Calculated properties

Q: What does optB88-vdW//r²SCAN+rVV10 give for the reaction Ru(EtCp)2 → C14H17Ru* + H* (by C-H scission, and then H2O leaves to the gas; Ru(EtCp)2 = bis(ethylcyclopentadienyl)ruthenium) at a full inhibitor layer of acetylacetone (enol) (bound by Hacac + OH* → C5H7O2* + H2O; 2.8 per nm²) on Cu2O(100) with 5.6 bridging OH/nm² (model of native copper oxide) (supercell area of 1.43 nm²) (remark: not checked against measurements)?
A: The transition-state energy (relative to the separated reactants) is 2.11 eV, the activation barrier (from the adsorbed state) is 2.94 eV, the shift of the transition-state energy by the inhibitor (inhibited less uninhibited surface, each at its best site) is 1.62 eV, the reaction energy (from the separated reactants to the adsorbed products) is 1.40 eV and the reaction energy (from the separated reactants to the separated products) is 2.94 eV.

Task: estimate the rev-vdW-DF2//r²SCAN+rVV10 result for the reaction [C4H9O3P]H* + MoOCl4 → [C4H9O3P]MoOCl3* + HCl at a full inhibitor layer of butylphosphonic acid (bound by BuPO3H2 + OH* → PC4H10O3* + H2O; 3.4 per nm²), less one molecule per cell, on amorphous SiO2 with 4.1 OH/nm² (supercell area of 1.45 nm²) (remark: not checked against measurements; from a constrained structure, not a true saddle; one patch of a glass that a learned potential made; the products lie above the transition state; the slab has a lower form).
Answer: transition-state energy (relative to the separated reactants) 0.03 eV

Q: What does r²SCAN+rVV10 give for the reaction HfCp(NMe2)3 → Hf(C5H5)(NMe2)2* + NMe2* (HfCp(NMe2)3 = (cyclopentadienyl)tris(dimethylamido)hafnium) at a full inhibitor layer of acetic acid (bound by AcOH → C2H3O2* + ½ H2; 6.7 per nm²), less one molecule per cell, on bare Cu(111) (1.48 nm² cell) (remark: not checked against measurements; a surface atom is drawn up, over an unknown barrier; from a constrained structure, not a true saddle; the inhibitors move aside, over an unknown barrier)?
A: The transition-state energy (relative to the separated reactants) is 0.52 eV, the activation barrier (from the adsorbed state) is 1.27 eV and the shift of the transition-state energy by the inhibitor (inhibited less uninhibited surface, each at its best site) is 1.29 eV.

Task: estimate the HSE06-D3(BJ)//r²SCAN+rVV10 result for the reaction Ru(tmm)(CO)3 → Ru(tmm)(CO)2* + CO (Ru(tmm)(CO)3 = tricarbonyl(trimethylenemethane)ruthenium) at a full inhibitor layer of CF3COOH (bound by CF3COOH + NH2* → C2O2F3* + NH3; 3.4 per nm²), less one molecule per cell, on amorphous Si3N4, surface groups: 4.3 NH2/nm² + 4.3 NH/nm² (supercell area of 1.16 nm²) (remark: not checked against measurements; an unconfirmed saddle; its edge-sharing tetrahedra may be unusually reactive; one patch of a glass that a learned potential made; the slab has a lower form).
Answer: transition-state energy (relative to the separated reactants) 1.27 eV, activation barrier (from the adsorbed state) 1.93 eV and shift of the transition-state energy by the inhibitor (inhibited less uninhibited surface, each at its best site) 0.43 eV

Task: estimate the rev-vdW-DF2//r²SCAN+rVV10 result for the reaction Mo(MeCp)(CO)2(NO) → O* + C8H7MoNO2* (Mo(MeCp)(CO)2(NO) = dicarbonyl(methylcyclopentadienyl)(nitrosyl)molybdenum) at a full inhibitor layer of (dimethylamino)trimethylsilane (bound by SiMe3(NMe2) → SiC5H14N* + ½ H2; 2.0 per nm²) on Mo (110), bare (supercell area of 1.54 nm²) (remark: not checked against measurements; the inhibitors move aside, over an unknown barrier; the top may be a constrained point on the way into the layer).
Answer: transition-state energy (relative to the separated reactants) -0.08 eV and shift of the transition-state energy by the inhibitor (inhibited less uninhibited surface, each at its best site) 6.07 eV

Q: What does ωB97M-V//r²SCAN+rVV10 give for the reaction O-H* + MoOCl4 → O-MoOCl3* + HCl on hydroxylated m-ZrO2(-111) with 4.5 × 10¹⁴ bridging OH/cm² (supercell area of 1.33 nm²) (remark: r2SCAN+rVV10 missed its lab check on barriers; a lower path may exist)?
A: The transition-state energy (relative to the separated reactants) is -2.04 eV.

Q: What does optB88-vdW//r²SCAN+rVV10 give for the reaction O-H* + HfCpCl3 → O-Hf(C5H5)Cl2* + HCl (HfCpCl3 = trichloro(cyclopentadienyl)hafnium) at a full inhibitor layer of (dimethylamino)trimethylsilane (bound by SiMe3(NMe2) + H* → SiC3H9* + C2H7N; 2.5 per nm²) on amorphous HfO2 with 6.7 OH/nm² (supercell area of 1.19 nm²) (remark: not checked against measurements; from a constrained structure, not a true saddle; one patch of a glass that a learned potential made)?
A: The transition-state energy (relative to the separated reactants) is 0.57 eV, the activation barrier (from the adsorbed state) is 1.50 eV and the shift of the transition-state energy by the inhibitor (inhibited less uninhibited surface, each at its best site) is 1.76 eV.

Task: estimate the rev-vdW-DF2//r²SCAN+rVV10 result for the reaction Ru(EtCp)(dmpd) → Ru(EtCp)* + dmpd* (Ru(EtCp)(dmpd) = (2,4-dimethylpentadienyl)(ethylcyclopentadienyl)ruthenium) at a full inhibitor layer of butylphosphonic acid (bound by BuPO3H2 → PC4H10O3* + ½ H2; 5.6 per nm²), less one molecule per cell, on clean TiN(100) (supercell area of 1.78 nm²) (remark: not checked against measurements; a surface atom is drawn up, over an unknown barrier; from a constrained structure, not a true saddle; its electronic state is in doubt).
Answer: transition-state energy (relative to the separated reactants) 7.72 eV, activation barrier (from the adsorbed state) 8.32 eV and shift of the transition-state energy by the inhibitor (inhibited less uninhibited surface, each at its best site) 7.35 eV